Calculations on H in an interstitial position (H_i) in α-Al2O3 (in the q = -1 charge state) with r2SCAN (remark: such values missed their lab check, which had only other elements) yield an initial-state Al 2p binding-energy shift from the perfect crystal (mean over 2 atoms 1.6 Å from the defect's centre) of -0.36 eV and an initial-state Al 2p binding-energy shift from the perfect crystal (mean over 6 atoms 2.8 Å from the defect's centre) of -0.30 eV.